formula, system, theory, mixing energy relative to isostructural TiPtSe2Te2 and ZrPtSe2Te2 sheets [meV per atom]
ZrTiPt2Se4Te4, sheet, r2SCAN, 3.321